Simulation summary

- gas-phase electron-impact dissociative ionization e + SeO3 → SeO2⁺ + O + 2e: ωB97M-V//ωB97X-D3(BJ) (remark: not checked against measurements) thermodynamic energy threshold E_thr at 0 K 13.50 eV
- L12 NbZn3 in Pm-3m, r2SCAN structure: PBEsol G/A (ballistic) across (001) 0.495 ×10¹⁵ S/m², G/A (ballistic) across (110) 0.510 ×10¹⁵ S/m², G/A (ballistic) across (111) 0.486 ×10¹⁵ S/m²